Simulation summary

r2SCAN+U predicts that copper silicofluoride (space group P-1) has a mass density of 3.93 g cm⁻³ and a decomposition energy (negative if stable) of -7 meV/atom. r²SCAN predicts that K3OsTa2O6(BO3)2 (space group Ima2) has a magnetic moment per atom of 0.00 μB/atom. HSE predicts that B2AsP (space group I-42d) has a computed band gap of 1.86 eV. r2SCAN+U gives spinel cadmium dichromium tetraoxide a mass density of 5.81 g cm⁻³ and a decomposition energy (negative if stable) of -42 meV/atom. Measurements on it find a density of 5790 kg/m³. r2SCAN+U predicts that LaCuO3 (space group Fd-3m) has a ΔH_f of -1.61 eV/atom. r²SCAN gives VSn4 (space group Cmmm) a mean atomic volume of 24.8 Å³/atom. r2SCAN+rVV10 gives the (111) surface of PdTe7O15 (space group P1) a specific surface energy of 0.58 J/m². r²SCAN gives the (131) surface of Nb5B2N2 (space group Cmmm) a specific surface energy of 2.41 J/m². r²SCAN predicts that Ag3ZnO2 (space group P63/mmc) has a mean atomic volume of 13.1 Å³/atom. derived from the RPA on the volume (on r2SCAN's orbitals) gives Th3OsH4O4 (space group P4/mmm) a RPA mass density of 11.08 g cm⁻³. GGA-PBEsol gives Ti2WMn2C2 (space group I4/mmm) a magnetic moment per atom of 0.22 μB/atom. r²SCAN predicts that MgNiAl2O6 (space group R-3) has a computed band gap of 1.24 eV.